DFT results

* Pt7Hf6SnS28 (space group R-3): r2SCAN+rVV10 E_form -1.0 eV per atom